First-principles data

formula & method & remark & adatom adsorption energy E_ads (gas-phase atom as zero, negative if bound) [eV] \\
\hline
single Co adatom on Cu(111) with 0.25 ML Al substituted into the top layer & RPBE & the same calculation in r2SCAN+rVV10 missed its lab check on metal adatoms; the added element's arrangement is assumed & -2.490 \\
single Ge atom adsorbed on Mo(110) & RPBE & not checked against measurements & -4.492 \\